Calculated properties

Calculations on the (110) surface of AgAuSn in F-43m (11.3 Å film) with mBEEF yield a work function φ of 4.56 eV.

Calculations on the (11-20) surface of Hg3ZnTe4 in R3m (11.3 Å film) with HISS yield an electron affinity of 4.10 eV.